A pair of substitutional titanium (replacing ruthenium) and interstitial carbon atoms in Ru (P6₃/mmc) (96-site cell, d_pair = 3.34 Å, 3 host neighbors in common, CN(C–Ru) = 6) was studied in r2SCAN, where its shortest C-Ru distance equals 1.99 Å.